Within r2SCAN, a N–S defect pair (NP–SP) in indium phosphide (InP) (charge state +1) is found to have a Bader partial charge q on one indium atom lying 1.4 Å from the defect center of 1.02 e, an average net Bader charge of 2 indium atoms at a distance of 3.1 Å from the defect centre of 0.96 e, an average net Bader charge of 2 indium atoms at a distance of 3.4 Å from the defect centre of 0.88 e, an average net Bader charge of 4 phosphorus atoms at a distance of 3.5 Å from the defect centre of -0.82 e, a Bader partial charge q on one indium atom lying 4.1 Å from the defect center of 0.95 e and a Bader partial charge q on one indium atom lying 4.5 Å from the defect center of 0.88 e.
An In atom (bonded to Si of the surface) of reacted InCl3 (split into In (on Si) and 3 × Cl (on Ti)) on bare C54-TiSi2(001) (coverage 0.64 per nm²) was studied in r2SCAN on r2SCAN+rVV10 geometries (remark: the thin slab distorts; the surface is metastable, as it has a lower form; other products may be lower), where its Bader charge on In in the ground state equals 0.67 e, its Bader charge of In with the core hole (hole charge included) equals 0.89 e and its Bader electron gain ΔN of the adsorbate in response to core ionization (overestimates the transferred charge) equals 0.79.
Ta at the Ga position (TaGa) in CuAu-type In0.5Ga0.5As (In and Ga in alternate (001) planes (the real alloy is mostly random), charge +2, atom: In with 4 As at 2.61 to 2.70 Å, 4.2 Å from the defect) was studied in r2SCAN, where its ground-state Bader charge of In equals 0.71 e and its In Bader charge variation ΔQ with respect to the perfect lattice equals 0.00 e.
Within r2SCAN, a N–Ti defect pair (NO–TiIn) in bixbyite indium oxide in Ia-3 (charge state 0, at the In site coordinated by 6 O at 2.13–2.23 Å) is found to have a Bader partial charge q on one indium atom lying 3.9 Å from the defect center of 1.93 e and a Bader partial charge q on one oxygen atom lying 4.8 Å from the defect center of -1.28 e.
Interstitial In in V2N in P-31m was studied in r2SCAN, where its Bader charge on In equals -0.78 e, its In site moment, m(In) equals 0 μ_B, its relaxation volume ΔV_rel equals 24.0 Å3 and its minimum In-V distance equals 2.37 Å.
An In atom (bonded to 3 Cl, and to Ir of the surface) of intact adsorbed InCl3 on bare Ir(111) (coverage 0.98 per nm²) was studied in r2SCAN on r2SCAN+rVV10 geometries (remark: at best metastable, as a reacted form is lower), where its Bader charge on In in the ground state equals 1.28 e, its Bader charge of In with the core hole (hole charge included) equals 1.45 e and its Bader electron gain ΔN of the adsorbate in response to core ionization (overestimates the transferred charge) equals 0.83.
Within r2SCAN, In_i migration in orthorhombic zirconium disilicide (ZrSi2) in Cmcm (unit cell chosen so that c < a < b) is found to have an indium Bader net charge in the minimum-energy state of -0.14 e, an In magnetic moment in the lowest-energy configuration of 0 μ_B, a relaxation volume in the lowest-energy state of 23.3 Å3, a nearest indium-silicon separation in the lowest-energy state of 2.62 Å and a nearest indium-zirconium separation in the lowest-energy state of 2.89 Å.
Within r2SCAN, an extra In atom in amorphous Ni50Zr50 (relaxed from the largest voids, mean over sites) (remark: a learned potential made the glass) is found to have a Bader charge of In at rest of -0.53 e, a V_Bader(In) at the energy minimum of 21.9 Å3, a magnetic moment on In at its relaxed site of 0 μ_B and a relaxed NN distance around In of 2.58 Å.
an extra In atom in amorphous NbN (relaxed from the largest voids, mean over sites) was studied in r2SCAN (remark: a learned potential made the glass), where its Bader charge of In at the transition state of the easiest hop equals 0.22 e, its atomic volume of In from Bader analysis, saddle point of the easiest hop equals 19.2 Å3, its magnetic moment of In at the saddle point of the jump with the lowest migration barrier equals 0 μ_B and its nearest-neighbor distance of In at the saddle point of the lowest-barrier hop equals 2.25 Å.
In at the Si position (InSi) in orthorhombic iridium monosilicide (IrSi) in Pnma was studied in r2SCAN, where its Bader charge on In equals 0.82 e, its In site moment, m(In) equals 0 μ_B, its relaxation volume ΔV_rel equals 8.4 Å3, its minimum In-Ir distance equals 2.63 Å and its minimum In-Si distance equals 2.79 Å.